## BaZnSe2 (Pmc21)
r²SCAN+rVV10 results
⟨q_Bader⟩(Ba): 1.45 e
⟨q_Bader⟩(Zn): 0.77 e
⟨q_Bader⟩(Se): -1.11 e

## Ti5SbP2 (I4/mcm)
r²SCAN results
⟨q_Bader⟩(Ti): 1.10 e
⟨q_Bader⟩(Sb): -1.86 e
⟨q_Bader⟩(P): -1.81 e

## Nb3IrPt2 (P4/mmm)
r²SCAN results
⟨q_Bader⟩(Nb): 1.16 e
⟨q_Bader⟩(Ir): -1.22 e
⟨q_Bader⟩(Pt): -1.12 e

## TlGeICl2 (Cm)
r²SCAN+rVV10 results
⟨q_Bader⟩(Tl): 0.75 e
⟨q_Bader⟩(Ge): 1.03 e
⟨q_Bader⟩(I): -0.48 e
⟨q_Bader⟩(Cl): -0.65 e

## MnPtAsO6 (C2/c)
r²SCAN+U results
⟨q_Bader⟩(Mn): 1.89 e
⟨q_Bader⟩(Pt): 1.70 e
⟨q_Bader⟩(As): 2.83 e
⟨q_Bader⟩(O): -1.07 e

## Sr5Zn4In (P4/mmm)
r²SCAN results
⟨q_Bader⟩(Sr): 1.24 e
⟨q_Bader⟩(Zn): -1.23 e
⟨q_Bader⟩(In): -1.30 e

## TlMn2Cl5 (Cmcm)
r²SCAN+U+rVV10 results
⟨q_Bader⟩(Tl): 0.77 e
⟨q_Bader⟩(Mn): 1.46 e
⟨q_Bader⟩(Cl): -0.74 e

## Na2CdOsO6 (P2_1/c)
r²SCAN results
⟨q_Bader⟩(Na): 0.89 e
⟨q_Bader⟩(Cd): 1.41 e
⟨q_Bader⟩(Os): 2.99 e
⟨q_Bader⟩(O): -1.03 e

## Ru4Rh4Pt (I4/mmm)
r²SCAN results
⟨q_Bader⟩(Ru): 0.19 e
⟨q_Bader⟩(Rh): -0.07 e
⟨q_Bader⟩(Pt): -0.45 e

## C9H14Br4 (P-1)
r²SCAN+rVV10 results
⟨q_Bader⟩(C): 0.02 e
⟨q_Bader⟩(H): 0.02 e
⟨q_Bader⟩(Br): -0.11 e

## VCl2F2 (P2/c)
r²SCAN+U+rVV10 results
⟨q_Bader⟩(V): 2.15 e
⟨q_Bader⟩(Cl): -0.40 e
⟨q_Bader⟩(F): -0.67 e

## Zr3RhN (Cmcm)
r²SCAN results
⟨q_Bader⟩(Zr): 1.42 e
⟨q_Bader⟩(Rh): -2.31 e
⟨q_Bader⟩(N): -1.95 e

## LaNiRhSnSb (P4/nmm)
r²SCAN results
⟨q_Bader⟩(La): 1.56 e
⟨q_Bader⟩(Ni): -0.51 e
⟨q_Bader⟩(Rh): -0.85 e
⟨q_Bader⟩(Sn): 0.03 e
⟨q_Bader⟩(Sb): -0.23 e

## strontium orthoborate (Sr3(BO3)2) (R-3c)
r²SCAN results
⟨q_Bader⟩(Sr): 1.63 e
⟨q_Bader⟩(B): 2.39 e
⟨q_Bader⟩(O): -1.61 e

## LiGe2MoO6 (C2/c)
r²SCAN+U results
⟨q_Bader⟩(Li): 0.92 e
⟨q_Bader⟩(Ge): 2.48 e
⟨q_Bader⟩(Mo): 2.01 e
⟨q_Bader⟩(O): -1.31 e

## Fe2SnBr6Cl2 (P-3)
r²SCAN+U+rVV10 results
⟨q_Bader⟩(Fe): 1.47 e
⟨q_Bader⟩(Sn): 1.25 e
⟨q_Bader⟩(Br): -0.52 e
⟨q_Bader⟩(Cl): -0.52 e

## MoRu3 (P-6m2)
r²SCAN results
⟨q_Bader⟩(Mo): 0.45 e
⟨q_Bader⟩(Ru): -0.15 e

## CoRh2Ir2 (Immm)
r²SCAN results
⟨q_Bader⟩(Co): 0.49 e
⟨q_Bader⟩(Rh): 0.02 e
⟨q_Bader⟩(Ir): -0.26 e

## K2In2SnSe6 (C2/m)
r²SCAN+rVV10 results
⟨q_Bader⟩(K): 0.81 e
⟨q_Bader⟩(In): 1.27 e
⟨q_Bader⟩(Sn): 1.42 e
⟨q_Bader⟩(Se): -0.93 e

## C6H4N4S3 (P2_1/c)
r²SCAN+rVV10 results
⟨q_Bader⟩(C): 0.43 e
⟨q_Bader⟩(H): 0.16 e
⟨q_Bader⟩(N): -1.02 e
⟨q_Bader⟩(S): 0.30 e

## CaZr2Pd9 (P4/mmm)
r²SCAN results
⟨q_Bader⟩(Ca): 1.32 e
⟨q_Bader⟩(Zr): 1.81 e
⟨q_Bader⟩(Pd): -0.55 e

## Ba5GaAt5 (C2/m)
r²SCAN+rVV10 results
⟨q_Bader⟩(Ba): 1.27 e
⟨q_Bader⟩(Ga): -2.25 e
⟨q_Bader⟩(At): -0.82 e

## Tl3Re2OBr10 (I4/mmm)
r²SCAN+rVV10 results
⟨q_Bader⟩(Tl): 0.75 e
⟨q_Bader⟩(Re): 1.74 e
⟨q_Bader⟩(O): -0.92 e
⟨q_Bader⟩(Br): -0.48 e

## Fe2SbI8 (Cm)
r²SCAN+U+rVV10 results
⟨q_Bader⟩(Fe): 1.07 e
⟨q_Bader⟩(Sb): 1.04 e
⟨q_Bader⟩(I): -0.40 e

## RhSeCl (P3m1)
r²SCAN+rVV10 results
⟨q_Bader⟩(Rh): 0.51 e
⟨q_Bader⟩(Se): -0.02 e
⟨q_Bader⟩(Cl): -0.49 e

## Sr3Pd2Sn7 (Cmmm)
r²SCAN results
⟨q_Bader⟩(Sr): 1.37 e
⟨q_Bader⟩(Pd): -0.95 e
⟨q_Bader⟩(Sn): -0.32 e

## MoZn2Al (P4/mmm)
r²SCAN results
⟨q_Bader⟩(Mo): -0.67 e
⟨q_Bader⟩(Zn): -0.27 e
⟨q_Bader⟩(Al): 1.22 e

## Bi25GaO39 (P1)
r²SCAN results
⟨q_Bader⟩(Bi): 1.87 e
⟨q_Bader⟩(Ga): 1.87 e
⟨q_Bader⟩(O): -1.25 e

## LaNi4Au8 (I4/mmm)
r²SCAN results
⟨q_Bader⟩(La): 1.78 e
⟨q_Bader⟩(Ni): 0.25 e
⟨q_Bader⟩(Au): -0.35 e

## Cs4Y3ScTe8 (R-3m)
r²SCAN+rVV10 results
⟨q_Bader⟩(Cs): 0.75 e
⟨q_Bader⟩(Y): 1.88 e
⟨q_Bader⟩(Sc): 1.74 e
⟨q_Bader⟩(Te): -1.30 e

## LaYS3 (Pnma)
r²SCAN+rVV10 results
⟨q_Bader⟩(La): 1.96 e
⟨q_Bader⟩(Y): 2.02 e
⟨q_Bader⟩(S): -1.33 e

## La5Si2As (I4/mcm)
r²SCAN results
⟨q_Bader⟩(La): 1.02 e
⟨q_Bader⟩(Si): -1.63 e
⟨q_Bader⟩(As): -1.83 e